Computed values

compound & symmetry & case & theory & remark & magnetic moment [μ_B/atom] \\
\hline
FeCo6Ni2 & C2/m & - & DFT (r2SCAN) & - & 1.7 \\
Ta2VO6 (010) surface & C2/m & 5.6 Å film & hybrid DFT (HSE06) & doubtful: two programs disagree under PBEsol & 0.3 \\
GdLa2O3 (10-10) surface & P-3m1 & 9.2 Å film & HSEsol & - & 1.2 \\
Pt8Pd & - & thin film exposing the (110) face, about 12 Å thick ({100} on the underlying cubic axes), with Ni for the outermost Pt & hybrid DFT (HSE06) & - & 0.6 \\
CoPtNi2Al4 & P4mm & - & DFT (LDA) & - & 0.0 \\
EuAg2Si2 & Fmmm & - & DFT-PBEsol & - & 1.3 \\
RhCo8 (100) surface & I4/mmm & 3.7 Å film & DFT (r2SCAN) & - & 1.9 \\
Sc5Cu4Al & - & (101) film, about 13 Å thick ({510} on the underlying cubic axes), with Ag for the outermost Cu & DFT (r2SCAN) & - & 0.1 \\
beta-plutonium(III) oxide & - & - & DFT-PBEsol & - & 2.0 \\
IrCo4Ag3 & P3m1 & (11-20) surface, 5.3 Å film & BLYP & - & 0.9 \\
BaVN3 & Cmcm & (100) surface, 8.5 Å film & DFT-PBEsol & - & 0.1 \\
Ru2CoAl2 (001) surface & I4/mmm & 21.1 Å film & DFT (LDA) & - & 0.5 \\
Fe2CoB2 (101) surface & P4/mbm & 5.0 Å film & DFT (r2SCAN) & - & 1.4 \\
Y2Mn3FeGe4 & C222 & - & v2-sregTM & - & 0.8 \\
RuCo4Ni (110) surface & Amm2 & 6.4 Å film & vdW-DF2 & - & 1.3 \\
MnFe2Ni (11-20) surface & P3m1 & 7.3 Å film & MS0 & - & 2.6 \\
Ni3Cu (110) surface & P4/mmm & 3.5 Å film & vdW-DF-cx & - & 0.5 \\
CoNi3Cu2 & P4mm & - & DFT (LDA) & - & 0.5 \\
Ba3Cu2O5 & - & thin film exposing the (010) face, about 8 Å thick (on the ordered crystal's own axes), with Pb for the outermost Ba & SOGGA & - & 0.1 \\
Ti2Mn3Te4 & Cm & - & DFT (r2SCAN) & doubtful & 1.0 \\
Hf2CrN3 & Immm & - & DFT-PBEsol & - & 0.4 \\
RuIrCo3 (010) surface & Imm2 & 3.5 Å film & BEEF-vdW & - & 1.1 \\
Ru2Co3Ni & P3m1 & (11-20) surface, 6.5 Å film & DFT (r2SCAN) & - & 1.2 \\
DyAu2Al2 & P4/nmm & (100) surface, 4.3 Å film & PBEsol+U & - & 1.1 \\
Cd4FeOSe4 & I-4 & - & LDA+SOC & - & 0.4 \\
NbMo2CrN2 & P4mm & - & DFT-PBEsol & - & 0.3 \\
MgMnGe (100) surface & P4/nmm & 3.8 Å film & DFT (LDA) & - & 1.0 \\
FeMnCo2Ni8 & P-31m & - & WC & - & 1.1 \\
UFe2CSi (100) surface & Cmcm & 7.3 Å film & DFT (LDA) & - & 0.2 \\
K2NaUCl6 & Fm-3m & - & DFT (r2SCAN) & - & 0.3 \\
Hf2VS3Se3 & Cm & two-dimensional structure, 1 layer & r2SCAN+D3(BJ) & - & 0.1 \\
Fe2CoNi3 & P-3m1 & (10-10) surface, 4.3 Å film & hybrid DFT (HSE06) & doubtful: the cells may be in different spin or electronic states, so their differences needn't come from the stated change & 1.8 \\